When a free-standing (110) nanofilm (thickness 0.72 nm) of cubic Al₃Sc (space group Pm3̄m, No. 221) (conduction along [001] at 300 K, ordered array of 4.2 nitrogen adatoms per nm² on the upper face of 5 atomic layers ending in aluminum on both sides) is calculated with PBEsol on rescaled r2SCAN geometries (remark: not checked against measurements), the G_ball/W (ΔEF = -0.2 eV) is 5.68 G₀/nm, the G_ball/W (ΔEF = -0.1 eV) is 5.56 G₀/nm, the G_ball/W (ΔEF = +0.1 eV) is 3.52 G₀/nm and the G_ball/W (ΔEF = +0.2 eV) is 3.44 G₀/nm. When a free-standing (0001) nanofilm (thickness 0.72 nm) of hexagonal NTa (space group P6̄m2, No. 187) (conduction along [11̄00] at 300 K, ordered array of 6.7 oxygen adatoms per nm² on the upper face of 5 atomic layers ending in tantalum on both sides) is calculated with PBEsol on rescaled r2SCAN geometries (remark: not checked against measurements; a slightly lower magnetic state may exist), the G_ball/W (ΔEF = -0.2 eV) is 7.58 G₀/nm, the G_ball/W (ΔEF = -0.1 eV) is 7.75 G₀/nm, the G_ball/W (ΔEF = +0.1 eV) is 6.40 G₀/nm and the G_ball/W (ΔEF = +0.2 eV) is 5.38 G₀/nm. We ran DFT-PBEsol on a free-standing (111) nanofilm (thickness 0.41 nm) of cubic AlCo (space group Pm3̄m, No. 221) (5-atomic-layer slab, Al termination on both surfaces, 300 K, current ∥ [101̄]) (remark: not checked against measurements) and found that its G_ball/W (ΔEF = -0.2 eV) is 4.92 G₀/nm, its G_ball/W (ΔEF = -0.1 eV) is 5.41 G₀/nm, its G_ball/W (ΔEF = +0.1 eV) is 3.21 G₀/nm and its G_ball/W (ΔEF = +0.2 eV) is 3.69 G₀/nm. When a free-standing (101̄0) nanofilm (thickness 1.12 nm) of hexagonal MoP (space group P6̄m2, No. 187) (8 atomic layers thick, different top and bottom surfaces, ordered adsorption of H (9.7 atoms/nm²) on the P-terminated top only, conduction along [12̄10] at 300 K) is calculated with RPBE on rescaled r2SCAN geometries (remark: not checked against measurements), the G_ball/W (ΔEF = -0.2 eV) is 7.84 G₀/nm, the G_ball/W (ΔEF = -0.1 eV) is 7.78 G₀/nm, the G_ball/W (ΔEF = +0.1 eV) is 7.40 G₀/nm and the G_ball/W (ΔEF = +0.2 eV) is 7.76 G₀/nm. When a free-standing (010) nanofilm (thickness 0.67 nm) of orthorhombic NiSi (space group Pnma, No. 62) (4 ML, T = 300 K, I ∥ [100]) is calculated with PBEsol on rescaled r2SCAN geometries (remark: not checked against measurements), the G_ball/W is 5.92 G₀/nm, the Sharvin conductance per unit cross section GSh/A is 0.689 ×10¹⁵ S/m², the conductance per unit cross section relative to bulk in the ballistic limit is 1.05 and the electrical conductivity normalized to the bulk value for the same constant relaxation time is 0.675. We ran RPBE on rescaled r2SCAN geometries on a free-standing 1.12 nm thick (110) film of Mo (space group Im-3m) (5 atomic layers, with 7.1 N atoms/nm² adsorbed in an ordered layer on the top face, 300 K, current along [1-1-1]) (remark: not checked against measurements) and found that its G_ball/W (ΔEF = -0.2 eV) is 14.5 G₀/nm, its G_ball/W (ΔEF = -0.1 eV) is 14.7 G₀/nm, its G_ball/W (ΔEF = +0.1 eV) is 13.0 G₀/nm and its G_ball/W (ΔEF = +0.2 eV) is 14.1 G₀/nm. When a free-standing (110) nanofilm (thickness 1.36 nm) of tetragonal MoSi₂ (space group I4/mmm, No. 139) (6 ML, T = 300 K, I ∥ [11̄0]) is calculated with PBEsol + non-self-consistent spin-orbit coupling on rescaled r2SCAN geometries (remark: not checked against measurements), the G_ball/W (ΔEF = -0.2 eV) is 5.14 G₀/nm, the G_ball/W (ΔEF = -0.1 eV) is 4.25 G₀/nm, the G_ball/W (ΔEF = +0.1 eV) is 7.98 G₀/nm and the G_ball/W (ΔEF = +0.2 eV) is 8.89 G₀/nm. When a free-standing (100) nanofilm (thickness 1.16 nm) of cubic Nb (space group Im3̄m, No. 229) (7 ML, T = 300 K, I ∥ [011]) is calculated with DFT (r2SCAN) (remark: not checked against measurements), the G_ball/W is 16.7 G₀/nm, the Sharvin conductance per unit cross section GSh/A is 1.11 ×10¹⁵ S/m², the conductance per unit cross section relative to bulk in the ballistic limit is 0.601 and the electrical conductivity normalized to the bulk value for the same constant relaxation time is 0.480. We ran DFT (r2SCAN) on a free-standing (111) nanofilm (thickness 0.46 nm) of cubic W (space group Im3̄m, No. 229) (5 ML, T = 300 K, I ∥ [101̄]) (remark: not checked against measurements; very sensitive to the Fermi level) and found that its G_ball/W (ΔEF = -0.2 eV) is 4.29 G₀/nm, its G_ball/W (ΔEF = -0.1 eV) is 3.44 G₀/nm, its G_ball/W (ΔEF = +0.1 eV) is 1.48 G₀/nm and its G_ball/W (ΔEF = +0.2 eV) is 2.10 G₀/nm. We ran PBEsol on rescaled r2SCAN geometries on a free-standing (111) nanofilm (thickness 2.97 nm) of cubic CoSi₂ (space group Fm3̄m, No. 225) (atomic layers: 29, termination: Si on both faces, as-cut spacing to next Si layer: 1.53 Å, temperature: 300 K, transport direction: [12̄1]) (remark: not checked against measurements) and found that its G_ball/W is 29.1 G₀/nm, its Sharvin conductance per unit cross section GSh/A is 0.760 ×10¹⁵ S/m², its conductance per unit cross section relative to bulk in the ballistic limit is 0.927 and its electrical conductivity normalized to the bulk value for the same constant relaxation time is 0.743. When a free-standing (110) nanofilm (thickness 2.28 nm) of cubic Cu (space group Fm3̄m, No. 225) (18 ML, T = 300 K, I ∥ [11̄0]) is calculated with DFT (r2SCAN) (remark: not checked against measurements), the G_ball/W is 34.1 G₀/nm, the Sharvin conductance per unit cross section GSh/A is 1.16 ×10¹⁵ S/m², the conductance per unit cross section relative to bulk in the ballistic limit is 0.988 and the electrical conductivity normalized to the bulk value for the same constant relaxation time is 0.936. We ran PBEsol + non-self-consistent spin-orbit coupling on rescaled r2SCAN geometries on a free-standing (100) nanofilm (thickness 1.37 nm) of cubic NZr (space group Fm3̄m, No. 225) (6 ML, T = 300 K, I ∥ [001]) (remark: not checked against measurements) and found that its G_ball/W (ΔEF = -0.2 eV) is 15.2 G₀/nm, its G_ball/W (ΔEF = -0.1 eV) is 15.3 G₀/nm, its G_ball/W (ΔEF = +0.1 eV) is 15.3 G₀/nm and its G_ball/W (ΔEF = +0.2 eV) is 16.0 G₀/nm. We ran RPBE on rescaled r2SCAN geometries on a free-standing 4.02 nm thick (110) film of IrAl (space group Pm-3m) (19 atomic layers, 300 K, current along [001]) (remark: not checked against measurements) and found that its G_ball/W is 20.8 G₀/nm, its Sharvin conductance per unit cross section GSh/A is 0.396 ×10¹⁵ S/m², its conductance per unit cross section relative to bulk in the ballistic limit is 1.15 and its electrical conductivity normalized to the bulk value for the same constant relaxation time is 0.902. When a free-standing 0.78 nm thick (111) film of RuAl (space group Pm-3m) (9 atomic layers, both faces Al-terminated, with 6.5 H atoms/nm² adsorbed in an ordered layer on the top face, 300 K, current along [1-21]) is calculated with PBEsol on rescaled r2SCAN geometries (remark: not checked against measurements), the G_ball/W (ΔEF = -0.2 eV) is 6.93 G₀/nm, the G_ball/W (ΔEF = -0.1 eV) is 6.82 G₀/nm, the G_ball/W (ΔEF = +0.1 eV) is 6.08 G₀/nm and the G_ball/W (ΔEF = +0.2 eV) is 6.49 G₀/nm. We ran DFT (r2SCAN) on a free-standing 1.24 nm thick (111) film of NiSi2 (space group Fm-3m) (12 atomic layers, both faces Si-terminated and cut 0.78 Å above the next Ni layer, with 8 Cl atoms/nm² adsorbed in an ordered layer on the top face, 300 K, current along [1-21]) (remark: not checked against measurements) and found that its G_ball/W is 7.12 G₀/nm, its Sharvin conductance per unit cross section GSh/A is 0.444 ×10¹⁵ S/m², its conductance per unit cross section relative to bulk in the ballistic limit is 0.776, its electrical conductivity normalized to the bulk value for the same constant relaxation time is 0.768 and its ballistic conductance relative to the clean film along the same crystal direction is 0.905. We ran RPBE on rescaled r2SCAN geometries on a free-standing (111) nanofilm (thickness 0.66 nm) of cubic Rh (space group Fm3̄m, No. 225) (3 atomic planes, ordered array of 8 Cl adatoms per nm² on the upper surface, at 300 K, current flow in the [101̄] direction) (remark: not checked against measurements; the adsorbed atoms are so close that they probably repel and overlap) and found that its G_ball/W is 13.3 G₀/nm, its Sharvin conductance per unit cross section GSh/A is 1.55 ×10¹⁵ S/m², its conductance per unit cross section relative to bulk in the ballistic limit is 0.685, its electrical conductivity normalized to the bulk value for the same constant relaxation time is 0.440 and its ballistic conductance relative to the clean film along the same crystal direction is 0.762.